Computed values

| Formula | Case | Method | Remark | Result |
|---|---|---|---|---|
| gaseous AsMe2(SMe) | name: (methanethiolato)dimethylarsine | r2SCAN-D4//ωB97X-D3(BJ) | not checked against measurements | vertical ionisation energy (VIE) 8.19 eV; IP_ad 7.73 eV |
| tetragonal (P42/nmc) HfO2 with Ce on 6.25% of the cation sites | clamped to the polar phase's (111) plane at -1% biaxial strain, in its own lowest orientation, one quasi-random Hf30Ce2O64 cell | r2SCAN+rVV10 | the tetragonal cell is distorted, and is tetragonal only on average | average Bader charge of Ce 2.42 e; average Bader charge of Hf 2.72 e; average Bader charge of O -1.35 e |
| polar orthorhombic (Pca21) HfO2 with La on 6.25% of the cation sites and Ta on 6.25% of the cation sites | (001) film at -2% biaxial strain, one quasi-random Hf28La2Ta2O64 cell | DFT-LDA | not checked against measurements | ⟨ε^S⟩, static relative permittivity 21.7; static dielectric constant normal to the film at fixed strain 22.5; ε_∞ (mean) 5.25; κ along the long axis a (static, fixed strain) 19.1; ε_22(0), electronic plus ionic, at fixed strain 23.6; static dielectric constant along the polar c axis at fixed strain 22.5 |
| the gas-phase reaction MoO2F2 + SiH4 → MoO2HF + SiH3F | - | r2SCAN-D4//PBE0-D3(BJ) | not checked against measurements | reaction enthalpy change, ΔH_rxn (298 K) 22.1 kJ/mol |
| non-crystalline In–Ga–Zn oxide with [In]:[Ga]:[Zn] = 1:2:1 | Ga atom (bonded to 4 O; 3.87 Å from the defect) at an O vacancy (charge +2; the missing O was bonded to 3 Ga; nearest metals Ga at 2.5 Å, Ga at 2.7 Å, Ga at 3.3 Å, Zn at 3.3 Å and Zn at 3.4 Å) | r2SCAN meta-GGA | not checked against measurements; a learned potential made the glass; includes a lasting rearrangement of the glass; without the cell's charged background, about 0.2 eV higher per unit of positive charge; with the core hole its sign may differ | initial-state chemical shift of the Ga 1s binding energy from its mean in the defect-free film -0.35 eV; initial-state chemical shift of the Ga 1s XPS binding energy from the same atom's defect-free value -0.07 eV |
| amorphous HfO2 surface bearing 6.7 OH groups per nm² | reaction O-[C3H9Si]* + Hf(OtBu)4 → O-Hf(OtBu)3* + [C3H9Si]OtBu (Hf(OtBu)4 = tetrakis(tert-butoxo)hafnium) at a full inhibitor layer of (dimethylamino)trimethylsilane (bound by SiMe3(NMe2) + H* → SiC3H9* + C2H7N; 2.5 per nm²), 1.19 nm² cell | ωB97M-V//r2SCAN+rVV10 | not checked against measurements; one patch of a glass that a learned potential made | transition-state energy relative to the separated reactants 0.70 eV; energy of the adsorbed products relative to the separated reactants -0.86 eV; reaction energy from the separated reactants to the separated products -0.47 eV |
| ZrO2 (polar orthorhombic Pca2₁) doped with Zn on 3.12% of the cation sublattice and charge-balanced by vacancies on 1.56% of O sites | stress-free, one quasi-random Zr31ZnO63 cell, uniform polarization reversal with the polar and spacer layers swapping roles | r2SCAN meta-GGA | not checked against measurements | polarisation switching barrier 36.4 meV per formula unit; energy of the polarization-reversed state with respect to the starting state, for a fixed dopant arrangement 18.1 meV per formula unit; ½ΔP on switching, c-axis component 47.3 μC/cm2 |
| gaseous Mo(C6H6)2 | name: bis(benzene)molybdenum | ωB97M-V//ωB97X-D3(BJ) | - | Mo 4d contribution to the orbital from which the electron is removed in vertical ionisation 85 %; H 1s contribution to the orbital from which the electron is removed in vertical ionisation 5 %; rms radius of the orbital vacated by ionization without geometry relaxation 1.5 Å |
| layer of adsorbed CH3CH(CH3)O on Si-terminated TiSi(210) (lattice parameters b < c < a) | 0.97 nm² cell | rev-vdW-DF2 | not checked against measurements; the surface itself rearranges | adlayer formation energy per adsorbate at 6.2 nm⁻², from CH4(g), H2O(g) and H2(g) 1.44 eV |
| stepped (0001) surface of 4H-SiC (bilayer step height), all other surface sites capped by H | reaction Si2H6(g) → SiH3* + SiH3* (dissociative adsorption; SiH3 goes to the C atom and SiH3 to the Si atom) at an atom of a step's edge and a top atom bonded to it (bare C and bare Si), 2.62 nm² cell | HSE06-D3(BJ)//r2SCAN+rVV10 | not checked against measurements | E_ads of the unreacted molecule (negative = bound) -0.90 eV; overall reaction energy, from the separated reactants to the product -2.95 eV |
| (01-12) GaF3 at the fivefold site | reaction Ga* + 3 F* + Zn(C2H5)2(g) → Ga vacancy + GaF2(C2H5)(g) + ZnF(C2H5)(g) at a top Ga atom (originally bonded to 5 F), 2.01 nm² cell | HSE06-D3(BJ)//r2SCAN+rVV10 | r2SCAN+rVV10 missed its lab check on which materials etch | energy of the overall reaction per atom removed 3.52 eV |
| (C, O)-codoped wurtzite Al0.67Sc0.33N (2.08% and 2.08% of anion sites, respectively) | stress-free, one quasi-random Al32Sc16CN46O cell | HSE06 hybrid DFT | this method missed its lab check | theoretical VBM–CBM gap (counting any defect levels) 3.78 eV |